{"compound": "SnGeSi (11-20)", "space_group": "P3m1", "system": "4.2 Å film, hydrogen-capped", "method": "DFT (PBE)", "electron affinity (EA) [eV]": 2.93}
{"compound": "Sr2NF", "system": "(11-20) film, about 8 Å thick ({110} on the underlying cubic axes), with H for the outermost F", "method": "HSE06 hybrid DFT", "electron affinity (EA) [eV]": 1.36}
{"compound": "SnPtSe4", "system": "nanosheet, under -2% of biaxial strain in its plane", "method": "DFT-LDA", "electron affinity (EA) [eV]": 4.79}
{"compound": "TiO2-II (100)", "system": "6.8 Å film", "expt.": "TiO2 (phase not stated): electron affinity = 4.2 eV (approximate, solar cell photoanode)", "method": "PBE0", "electron affinity (EA) [eV]": 4.43}
{"compound": "AlCl3", "system": "nanosheet, under +1% of biaxial strain in its plane", "method": "r2SCAN meta-GGA", "electron affinity (EA) [eV]": 2.02}
{"compound": "wurtzite CdS (11-20)", "space_group": "P63mc", "system": "4.1 Å film", "expt.": "CdS (P63mc): electron affinity = 4.5 eV (approximate value)", "method": "r2SCAN meta-GGA", "electron affinity (EA) [eV]": 3.65}
{"compound": "ordered W0.5Mo0.5S2", "space_group": "Cm", "system": "nanosheet, 1 layer", "method": "DFT-LDA", "electron affinity (EA) [eV]": 4.27}
{"compound": "KInTe2", "space_group": "I4/mcm", "system": "(101) surface, 5.7 Å film", "method": "HSE06@PBE", "electron affinity (EA) [eV]": 2.43}